Calculated properties

| formula | symmetry | system | theory | remark | result |
|---|---|---|---|---|---|
| clean (001) surface of monoclinic WO<sub>3</sub> | - | ordered monolayer of the phosphonic acid C6H7O3P (R-PO(OH)2 → RPO3H* + H*, R = phenyl, H* on a surface anion) | optB88-vdW on rev-vdW-DF2 geometries | not checked against measurements; a small difference, which magnifies errors; at one density or more, protons moved, so the layer isn't quite the equation's product | differential reaction energy per molecule from 1.84 to 3.69 molecules/nm² (negative = favorable) -2.5 eV |
| cubic BAs | F-43m, no. 216 | stretched along [110], otherwise unconstrained | DFT-r2SCAN | - | true stress in tension at 1% strain 3.08 GPa; true stress in tension at 2.5% strain 7.37 GPa; true stress in tension at 5% strain 13.6 GPa; true stress in tension at 7.5% strain 18.8 GPa; true stress in tension at 10% strain 23.1 GPa; true stress in tension at 12.5% strain 26.5 GPa |
| amorphous SiO<sub>2</sub> surface bearing 1.4 free OH groups per square nanometer | - | etch step (*O)3Si(OH) + HCl(g) → (*O)3SiCl + H2O(g) (HCl replacing OH), reaction site: Si, initial bonds to O: 1.62, 1.63, 1.65 and 1.66 Å, bond broken: 1.62 Å, cell area: 1.45 nm² | HSE06-D3(BJ)//r²SCAN+rVV10 | not checked against measurements; one patch of a glass that a learned potential made; one site of one small amorphous model; the surface is metastable, as it has a lower form | energy change on adsorption of the intact reactant (negative if bound) -0.39 eV; relative energy of the separated products (separated reactants = 0) 0.07 eV; reaction energy ΔE<sub>r</sub> (free reactants to adsorbed products, desorption excluded) 0.03 eV; energy required to desorb the volatile reaction product 0.04 eV |
| Ir(111) with 5.9 Cl per nm² on its terrace | - | etch step *IrCl2 + *Cl → IrCl3(g) (the Ir is an adatom, and takes Cl from the terrace), 1.02 nm² cell | transition-state theory on rev-vdW-DF2//r²SCAN+rVV10 | not checked against measurements; the products lie above the transition state | log10 of the rate coefficient for barrier crossing in s⁻¹ at 25 °C 8.4; log10 of the rate coefficient for barrier crossing in s⁻¹ at 250 °C 10.2; log10 of the rate coefficient for barrier crossing in s⁻¹ at 600 °C 11.1 |